Computed values

compound & space group & system & theory & remark & formation energy from the elements [eV atom⁻¹] & observed \\
\hline
SrAl₂HfO₆ & P-3m1 & - & MACE-MPA-0 (machine-learned potential) & - & -3.12 & - \\
LiLaBi₂O₇ & I-4m2 & - & DFT (LDA) & - & -1.85 & - \\
baddeleyite-type titania & P2₁/c & - & DFT-PBEsol & doubtful: it includes the strain energy of another functional's geometry & -3.32 & TiO2 (rutile, P42/mnm): formation enthalpy = -945 kJ/mol (298.15 K) \\
InGaSb₂ & Cm & P1 order & DFT-PBEsol & - & -0.08 & - \\